First-principles data

| formula | space group | method | theoretical bandgap [eV] |
|---|---|---|---|
| BaAl2Se4 | I-4 | HSE06 | 4.0 |
| C4N4S3 | Pbcn, #60 | HSE06 | 3.6 |